Calculated properties

## ordered Ge₀.₆₈₇₅Si₀.₃₁₂₅ in P3m1, #156, neutral Ge vacancy (site 11 of 11), 48-atom cell, Si-rich
r²SCAN results
E_form: 2.79 eV

## HfSnO4 in Pmmm, neutral O vacancy (next to 1 Hf and 2 Sn), 24-atom cell, from the pure elements
optB86b-vdW results
remark: doubtful: it includes the strain energy of another functional's geometry
E_form: 4.65 eV

## Fe₂AlSi in Pm-3m, #221, neutral Fe vacancy, 32-atom cell, from the pure elements
PET-OMat-S (machine-learned potential) results
E_form: 1.32 eV

## Co₅Ni₂Al₇ in P-1, #2, neutral Ni vacancy, 28-atom cell, from the pure elements
GGA-PBEsol results
remark: doubtful: it relaxed to a cell whose proportions differ from the given one's by over 8%
E_form: 0.97 eV

## Ca5Cu2In in Fmmm, neutral In vacancy, 32-atom cell, from the pure elements
GGA-PBEsol results
E_form: 1.73 eV

## YLuSc2O6 in R3, neutral O vacancy (site 2 of 2), 40-atom cell, from the pure elements
GGA-PBEsol results
E_form: 6.68 eV

## Sr₄YSe₅ in I4/m, #87, neutral Sr vacancy, 30-atom cell, from the pure elements
mBEEF results
remark: doubtful: it includes the strain energy of another functional's geometry
E_form: 1.13 eV

## MgScCuZn in F-43m, neutral Zn-on-Cu antisite, 32-atom cell, from the pure elements
GGA-PBEsol results
E_form: -0.24 eV

## VCo7 in Fm-3m, neutral V-on-Co antisite (next to 12 Co), 32-atom cell, Co-rich
MACE-MPA-0 (machine-learned potential) results
E_form: -0.93 eV

## Ge₂Si₅C in Amm2, #38, neutral H interstitial, 32-atom cell, from the pure elements
GGA-PBEsol results
E_form: -1.09 eV

## Ga₅AlAsSb₅ in P3m1, #156, neutral Sb vacancy (site 4 of 5), 36-atom cell, from the pure elements
LDA results
remark: doubtful: it includes the strain energy of another functional's geometry
E_form: 3.51 eV

## ScTi₂Al₄ in I4/mmm, #139, neutral H interstitial, 28-atom cell, from the pure elements
PET-MAD-S 1.6 (machine-learned potential) results
E_form: -0.48 eV

## Cd2HgSeTe2 in P3m1, neutral Hg-on-Cd antisite (next to 4 Te), 36-atom cell, from the pure elements
HSE results
remark: doubtful: it includes the strain energy of another functional's geometry
E_form: 0.64 eV

## Pt₉Pd₂Au in P4/mmm, #123, neutral Pd antisite on the Pt site (site 1 of 4), 24-atom cell, from the pure elements
LDA results
remark: doubtful: it includes the strain energy of another functional's geometry
E_form: -0.19 eV

## Rb2CaMgBi2 in P-4m2, neutral Ca-on-Rb antisite, 24-atom cell, from the pure elements
GGA-PBEsol results
E_form: 0.58 eV

## Sr3Ta2O7 in I4/mmm, neutral Ta vacancy, 24-atom cell, from the pure elements
GGA-PBEsol results
E_form: 4.40 eV

## Sr₂MgAu₄Si₃ in P-4m2, #115, neutral Mg vacancy, 40-atom cell, from the pure elements
HSE results
remark: doubtful: it includes the strain energy of another functional's geometry
E_form: 0.63 eV

## Ta3Nb8 in C2/m, neutral Nb vacancy (next to 7 Nb and 1 Ta), 33-atom cell, Ta-rich
r2SCAN+SOC results
remark: doubtful: it includes the strain energy of another functional's geometry
E_form: 2.97 eV

## HfTiPtS₆ in P3m1, #156, neutral Hf antisite on the Pt site, 36-atom cell, from the pure elements
r2SCAN+D3(BJ) results
E_form: -3.22 eV

## NbW₃ in P4₂/mmc, #131, neutral W vacancy (12-fold site), 32-atom cell, Nb-rich
r2SCAN+D3(BJ) results
E_form: 4.00 eV

## ZrTaS₂Te₂ in P3m1, #156, neutral Te vacancy (next to 3 Ta), 24-atom cell, from the pure elements
HSE06+D3(BJ) results
remark: doubtful: it includes the strain energy of another functional's geometry
E_form: 1.88 eV

## UNi₄Zn in F-43m, #216, neutral U antisite on the Zn site, 24-atom cell, from the pure elements
GGA-PBEsol results
E_form: 0.77 eV

## HfSnS2Te2 in P3m1, neutral Sn-on-Hf antisite, 24-atom cell, from the pure elements
HSE06+D3(BJ) results
remark: doubtful: it includes the strain energy of another functional's geometry
E_form: 3.47 eV

## ordered Sn₀.₃₁₂₅Ge₀.₁₂₅Si₀.₅₆₂₅ in P1, #1, neutral Sn vacancy (site 5 of 5), 32-atom cell, from the pure elements
r2SCAN+SOC results
remark: doubtful: it includes the strain energy of another functional's geometry
E_form: 1.15 eV

## Sc₃C₂Sb in P6₃/mmc, #194, neutral Sc vacancy (6-fold site), 36-atom cell, from the pure elements
HSE results
remark: doubtful: it includes the strain energy of another functional's geometry
E_form: 9.45 eV

## Ti3FeAl3Si2 in P31m, neutral Fe-on-Ti antisite, 27-atom cell, from the pure elements
MACE-MPA-0 (machine-learned potential) results
E_form: 1.88 eV

## Ga2Al5P5As2 in Cm, neutral Al vacancy (site 5 of 5), 28-atom cell, from the pure elements
HSE results
remark: doubtful: it includes the strain energy of another functional's geometry
E_form: 5.75 eV

## Pb₂Cd₂SnSe₅ in C2/m, #12, neutral Sn antisite on the Se site (next to 6 Pb), 30-atom cell, from the pure elements
r²SCAN results
E_form: 3.06 eV

## Pt₃Cu₂Al₃ in P4mm, #99, neutral Pt antisite on the Al site (next to 6 Al, 4 Cu and 2 Pt), 32-atom cell, from the pure elements
HSE results
remark: doubtful: it includes the strain energy of another functional's geometry
E_form: -1.26 eV

## RbCuCl₃ in C2/c, #15, neutral Rb vacancy, 40-atom cell, from the pure elements
r²SCAN results
E_form: 5.18 eV

## In3AlN4 in Pm, neutral In vacancy (site 6 of 6), 32-atom cell, from the pure elements
LDA results
remark: doubtful: it includes the strain energy of another functional's geometry
E_form: 6.62 eV

## ordered PbCdS₁.₅Te₀.₅ in P1, #1, neutral Cd antisite on the Pb site (next to 5 S and 1 Te), 32-atom cell, from the pure elements
GGA-PBEsol results
E_form: 0.07 eV